DFT results

compound, case, method, remark, "vacancy formation energy E_f (O2 reference at 0 K, no correction) [eV]"
a shorted capacitor of polar (Pca21) Hf0.5Zr0.5O2 (111) between Ir(111) electrodes, "6 cation planes thick, ordered alloy, fcc Ir strained to fit the film, abrupt single-domain model, polarization counted from cubic fluorite, polarized from bottom to top, with one O vacancy just above cation plane 5 from the bottom (by its place in the cubic fluorite), on a site that is fourfold in the bulk, one per 45 Å², neutral cell", RPBE on r²SCAN+rVV10 geometries, not checked against measurements, 4.66